Task: estimate the r²SCAN+D3(BJ) result for a (010) slab of monoclinic Ag₂HgGeS₃Te (Cm, monoclinic) (4.0 Å thick).
Answer: ionization potential 5.88 eV